First-principles data

When an Au(Ni) center in MnP-type NiSi [Pnma] is calculated with RPBE (remark: not checked against measurements), the lowest principal value of the elastic dipole (positive if it expands the crystal) is 8.3 eV, the middle principal value of the elastic dipole (positive if it expands the crystal) is 10.7 eV and the highest principal value of the elastic dipole (positive if it expands the crystal) is 10.8 eV.

When a vacancy of Al next to a vacancy of O in rhombohedral LaAlO3 [R-3c] (in its lowest form at each charge) is calculated with DD-r²SCAN (remark: rough, as the host's stress is far from linear; not checked against measurements), the lowest principal value of the elastic dipole (positive if it expands the crystal) (charge -1, Fermi level at the valence band top) is 1.2 eV, the middle principal value of the elastic dipole (positive if it expands the crystal) (charge -1, Fermi level at the valence band top) is 4.9 eV and the highest principal value of the elastic dipole (positive if it expands the crystal) (charge -1, Fermi level at the valence band top) is 8.4 eV.

When a Va(O) center in HfSiO₄ [I4₁/amd] (ground-state configuration in each charge state) is calculated with r2SCAN (remark: not checked against measurements), the lowest principal value of the elastic dipole (positive if it expands the crystal) (charge +2, Fermi level at the valence band top) is -5.0 eV, the middle principal value of the elastic dipole (positive if it expands the crystal) (charge +2, Fermi level at the valence band top) is 1.5 eV and the highest principal value of the elastic dipole (positive if it expands the crystal) (charge +2, Fermi level at the valence band top) is 11.6 eV.

When the Hᵢ-Oᵢ associate in diamond cubic Si [Fd-3m] (ground-state configuration in each charge state) is calculated with HSE06, the lowest principal value of the elastic dipole (positive if it expands the crystal) (charge +1, Fermi level at the valence band top) is 6.0 eV, the middle principal value of the elastic dipole (positive if it expands the crystal) (charge +1, Fermi level at the valence band top) is 8.1 eV and the highest principal value of the elastic dipole (positive if it expands the crystal) (charge +1, Fermi level at the valence band top) is 17.0 eV.